formula, space group, functional, volume [Å³/atom]
KAuC2, No. 131, hybrid DFT (HSE06), 26.1
HfZrS2Te2, No. 12, r2SCAN+D3(BJ), 26.3